Computed values

formula	symmetry	case	functional	remark	D(E) averaged from about 0.2 eV below to about 0.2 eV above EF [states/eV per atom]
Ni6Ge2Si	P-62m	(10-10) surface, 22.2 Å film	optPBE-vdW	-	0.423
WRh	P4/mmm	(110) surface, 11.6 Å film	r2SCAN+rVV10	-	0.735
Hf3ZrC2N2	C2/m	(010) face, 8.1 Å thin film	TM	-	0.346
YbAu2	I4/mmm	(110) face, 12.9 Å thin film	DFT-HSE06	doubtful	0.270